{"formula": "Pt5AlSn", "sg": "P4/mmm", "case": "neutral Al vacancy, 28-atom cell, from the pure elements", "xc": "TM", "remark": "doubtful: it includes the strain energy of another functional's geometry", "formation energy [eV]": 4.6}
{"formula": "Ti4WIn3", "sg": "P4/mmm, tetragonal", "case": "neutral tungsten-on-indium antisite defect (W_In) (13-fold site), 32-atom cell, from the pure elements", "xc": "DFT-HSE06", "remark": "doubtful: it includes the strain energy of another functional's geometry", "formation energy [eV]": 0.3}
{"formula": "RbPbAs", "sg": "P6_3mc, hexagonal", "case": "neutral arsenic vacancy (V_As), 24-atom cell, from the pure elements", "xc": "DFT-HSE06", "remark": "doubtful: it includes the strain energy of another functional's geometry", "formation energy [eV]": 1.5}
{"formula": "Zr2InS4", "sg": "P2/m, monoclinic", "case": "neutral native indium interstitial (In_i), 28-atom cell, from the pure elements", "xc": "vdW-DF-cx", "remark": "doubtful: it includes the strain energy of another functional's geometry", "formation energy [eV]": -0.2}
{"formula": "In2GaAl2N5", "sg": "I-4m2, tetragonal", "case": "neutral aluminum-on-gallium antisite defect (Al_Ga), 50-atom cell, from the pure elements", "xc": "PET-MAD-S 1.6 (machine-learned potential)", "formation energy [eV]": -1.8}
{"formula": "Mg9LaRh3", "sg": "P-1", "case": "neutral Mg vacancy (next to 1 La, 6 Mg and 3 Rh), 26-atom cell, from the pure elements", "xc": "MS-B86bl", "remark": "doubtful: it includes the strain energy of another functional's geometry", "formation energy [eV]": 0.9}
{"formula": "GaAlAsSb", "sg": "P1, triclinic", "case": "neutral arsenic-on-aluminum antisite defect (As_Al) (site 1 of 3), 36-atom cell, from the pure elements", "xc": "DFT-PBEsol", "formation energy [eV]": 1.8}
{"formula": "Sn2Si5CGe6", "sg": "P1, triclinic", "case": "neutral carbon-on-germanium antisite defect (C_Ge) (site 5 of 6), 28-atom cell, from the pure elements", "xc": "DFT (LDA)", "remark": "doubtful: it includes the strain energy of another functional's geometry", "formation energy [eV]": 2.4}
{"formula": "Y3Sc5N8", "sg": "C2/m, monoclinic", "case": "neutral interstitial copper atom (Cu_i), 32-atom cell, from the pure elements", "xc": "DFT-HSE06", "remark": "doubtful: it includes the strain energy of another functional's geometry", "formation energy [eV]": 4.8}
{"formula": "Ni5GeS2", "sg": "I4/mmm", "case": "neutral Ni-on-Ge antisite, 32-atom cell, from the pure elements", "xc": "DFT (LDA)", "remark": "doubtful: it includes the strain energy of another functional's geometry", "formation energy [eV]": 1.9}
{"formula": "CdZn7Se2Te6", "sg": "Pmm2, orthorhombic", "case": "neutral selenium vacancy (V_Se) (site 2 of 2), 32-atom cell, from the pure elements", "xc": "SG4", "remark": "doubtful: it includes the strain energy of another functional's geometry", "formation energy [eV]": 3.2}
{"formula": "Ca2AgN", "sg": "Cmcm", "case": "neutral B interstitial, 32-atom cell, from the pure elements", "xc": "DFT-PBEsol", "remark": "doubtful: it relaxed to a cell whose proportions differ from the given one's by over 8%", "formation energy [eV]": 0.5}
{"formula": "TaPtSSe3", "sg": "P3m1, trigonal", "case": "neutral interstitial hydrogen atom (H_i), 24-atom cell, from the pure elements", "xc": "HSE06+D3(BJ)", "remark": "doubtful: it includes the strain energy of another functional's geometry", "formation energy [eV]": 0.0}
{"formula": "YIr6Ge3Si", "sg": "P-6m2, hexagonal", "case": "neutral native iridium interstitial (Ir_i), 33-atom cell, from the pure elements", "xc": "optB88-vdW", "remark": "doubtful: it includes the strain energy of another functional's geometry", "formation energy [eV]": 4.7}
{"formula": "Mg2Ni3As", "sg": "R-3m, rhombohedral", "case": "neutral arsenic-on-nickel antisite defect (As_Ni), 24-atom cell, from the pure elements", "xc": "DFT-HSE06", "remark": "doubtful: it includes the strain energy of another functional's geometry", "formation energy [eV]": 0.9}
{"formula": "InGaAlN3", "sg": "P6_3mc, hexagonal", "case": "neutral indium-on-aluminum antisite defect (In_Al), 48-atom cell, from the pure elements", "xc": "DFT-r2SCAN", "formation energy [eV]": 3.0}
{"formula": "Na2AgPbCl6", "sg": "R3, rhombohedral", "case": "neutral silver-on-sodium antisite defect (Ag_Na) (site 2 of 2), 30-atom cell, from the pure elements", "xc": "DFT-HSE06", "remark": "doubtful: it includes the strain energy of another functional's geometry", "formation energy [eV]": 2.7}
{"formula": "In5Ga2As2Sb5", "sg": "R3m", "case": "neutral In vacancy (site 4 of 5), 42-atom cell, from the pure elements", "xc": "DFT-PBEsol", "remark": "doubtful: it relaxed to a cell whose proportions differ from the given one's by over 8%", "formation energy [eV]": 1.9}
{"formula": "IrB", "sg": "P63/mmc", "case": "neutral H interstitial, 32-atom cell, Ir-rich", "xc": "DFT-PBEsol", "formation energy [eV]": 1.8}
{"formula": "Zr2AgAl2", "sg": "P4/mbm", "case": "neutral Ag-on-Al antisite, 40-atom cell, from the pure elements", "xc": "DFT-HSE06", "remark": "doubtful: it includes the strain energy of another functional's geometry", "formation energy [eV]": 1.5}
{"formula": "AlSCl", "sg": "P2_1/m, monoclinic", "case": "neutral aluminum vacancy (V_Al), 48-atom cell, from the pure elements", "xc": "rVV10", "formation energy [eV]": 5.6}
{"formula": "InGaAlP3", "sg": "Pm, monoclinic", "case": "neutral indium-on-aluminum antisite defect (In_Al) (site 2 of 2), 24-atom cell, from the pure elements", "xc": "DFT-HSE06", "remark": "doubtful: it includes the strain energy of another functional's geometry", "formation energy [eV]": 0.8}
{"formula": "Sc3PTe", "sg": "P-1, triclinic", "case": "neutral scandium vacancy (V_Sc) (site 3 of 3), 30-atom cell, from the pure elements", "xc": "DFT-PBEsol", "formation energy [eV]": 1.4}
{"formula": "Al7P2As5", "sg": "Imm2", "case": "neutral P-on-As antisite (site 1 of 3), 28-atom cell, from the pure elements", "xc": "DFT-PBEsol", "formation energy [eV]": -0.3}
{"formula": "ordered Sn0.1875Ge0.4375Si0.375", "sg": "Cm, monoclinic", "case": "neutral germanium-on-silicon antisite defect (Ge_Si) (site 6 of 6), 48-atom cell, from the pure elements", "xc": "DFT-HSE06", "remark": "doubtful: it includes the strain energy of another functional's geometry", "formation energy [eV]": -0.1}
{"formula": "LaScGa2", "sg": "P4/mmm, tetragonal", "case": "neutral lanthanum vacancy (V_La), 32-atom cell, from the pure elements", "xc": "DFT-HSE06", "remark": "doubtful: it includes the strain energy of another functional's geometry", "formation energy [eV]": 1.6}
{"formula": "Ca5Ga3", "sg": "Fmmm, orthorhombic", "case": "neutral gallium vacancy (V_Ga) (site 2 of 3), 32-atom cell, Ga-rich", "xc": "DFT-r2SCAN", "formation energy [eV]": 1.4}
{"formula": "Ca3Sc2HfAs6", "sg": "C2/m", "case": "neutral Hf-on-As antisite (site 2 of 2), 36-atom cell, from the pure elements", "xc": "DFT (LDA)", "remark": "doubtful: it includes the strain energy of another functional's geometry", "formation energy [eV]": 2.3}
{"formula": "CoTi2Si2", "sg": "P4/mbm", "case": "neutral Si vacancy, 30-atom cell, from the pure elements", "xc": "DFT-HSE06", "remark": "doubtful: it includes the strain energy of another functional's geometry", "formation energy [eV]": 3.7}
{"formula": "MnAu14Ge", "sg": "Amm2, orthorhombic", "case": "neutral gold vacancy (V_Au) (site 4 of 7), 32-atom cell, from the pure elements", "xc": "DFT-PBEsol", "formation energy [eV]": 0.4}
{"formula": "HfNb3V2N6", "sg": "P3m1, trigonal", "case": "neutral nitrogen vacancy (Vac_N) (site 1 of 6), 48-atom cell, from the pure elements", "xc": "PET-MAD-S 1.6 (machine-learned potential)", "formation energy [eV]": 1.8}
{"formula": "TaMnGa2", "sg": "P4/mmm, tetragonal", "case": "neutral manganese-on-gallium antisite defect (Mn_Ga), 32-atom cell, from the pure elements", "xc": "DFT-PBEsol", "formation energy [eV]": 0.2}